Calculated properties

| Compound | Symmetry | Method | Volume [Å3/atom] |
|---|---|---|---|
| TiIrSi2 | Pmc21 | MACE-MPA-0 (machine-learned potential) | 14.0 |
| LiAgSbNi3O8 | R3m | DFT (PBEsol) | 10.8 |